DFT results

Compound, Symmetry, System, Functional, Remark, Average electron effective mass [mₑ]
BaPbZr2O6, "P4/mmm, No. 123", uniaxial strain ε = -4.5% along [110], GGA-PBEsol, -, 0.45
SnSiO4, "F222, No. 22", -, PBE+D3(BJ), -, 0.61
NbReS4, -, isolated sheet, GGA-PBE, "doubtful: the k-points may have missed a band edge, or a crossing of bands", 0.88
MgSn5O6, "P4mm, No. 99", -, DFT-LDA, -, 0.40